LDA (VWN) gives the (0 0 1) surface plane of AgAu2Sn [Cmcm] (thickness t = 12.3 Å) (remark: doubtful) a N(E) within ~0.2 eV of EF of 0.315 states/eV per atom.